Simulation summary

At the r²SCAN level, LiY₁₂Co₆ in Im3̄ (face: (1 1 0), element: Co) shows a surface energy of the most stable (110) termination of 0.75 J/m² and a fraction of the (110) surface made up of cobalt when viewed from the top of 13 %.